NbSe2Br2 in P-1, p-type transport by HSE06 + spin-orbit coupling => 600 K Seebeck coefficient when doped to 1e+18 carriers per cubic centimeter 704 uV/K, 600 K Seebeck coefficient when doped to 1e+19 carriers per cubic centimeter 506 uV/K, 600 K Seebeck coefficient when doped to 1e+20 carriers per cubic centimeter 308 uV/K, 600 K Seebeck coefficient when doped to 1e+21 carriers per cubic centimeter 118 uV/K
ordered Hg0.5Zn0.5Te in P-4m2, p-type transport by HSE06 + spin-orbit coupling => 600 K Seebeck coefficient when doped to 1e+18 carriers per cubic centimeter 504 uV/K, 600 K Seebeck coefficient when doped to 1e+19 carriers per cubic centimeter 317 uV/K, 600 K Seebeck coefficient when doped to 1e+20 carriers per cubic centimeter 160 uV/K, 600 K Seebeck coefficient when doped to 1e+21 carriers per cubic centimeter 52 uV/K